DD-RSH-CAM run on 4H-SiC, Pt substitutional on Si (Pt_Si), lattice site of multiplicity 2 and Wyckoff letter b, bonded to 4 C, bond lengths averaging 1.89 Å finished: shortest Pt–C bond length, q = +2 = 1.99 Å, platinum displacement from the lattice site in the +2 charge state = 0.03 Å, shortest Pt–C bond length, q = +1 = 2.01 Å, platinum displacement from the lattice site in the +1 charge state = 0.04 Å, shortest Pt–C bond length, q = 0 = 2.02 Å, platinum displacement from the lattice site in the 0 charge state = 0.02 Å